Computed values

We ran r2SCAN meta-GGA on AlSiPN4 (space group R-3, No. 148) and found that its volume is 10.5 Å³/atom. When Na2Tl12TiNb6O24 (space group C2/m, No. 12) is calculated with HSE06 hybrid DFT, the computed band gap is 3.30 eV. When the (221) surface plane of CdIn2Sn intermetallic (space group P4/mmm, No. 123) is calculated with r2SCAN meta-GGA, the surface energy is 0.35 J/m2. When PbFCl-type zirconium oxysulfide (wavelength: 193) is calculated with HSE06 with independent particles, at long wavelengths, the long-wave refractive index by independent particles on HSE06's bands is 2.83 and the long-wave birefringence by independent particles on HSE06's bands is 0.060. We ran r²SCAN+rVV10 on ordered Hg0.5Zn0.5BeTe2 (space group I-4, No. 82) and found that its computed band gap is 1.64 eV. We ran DFT (PBEsol) on the (104) surface plane of Os4AlSi3 (osmium aluminum silicide) (space group P4/mmm, No. 123) and found that its surface energy is 2.29 J/m2. We ran r²SCAN+rVV10 on BaV2O6 (space group C2/m) and found that its volume is 15.9 Å³/atom. When KNa8V3O3S9 (space group Cmc21, No. 36) is calculated with HSE06 hybrid DFT, the computed band gap is 2.94 eV.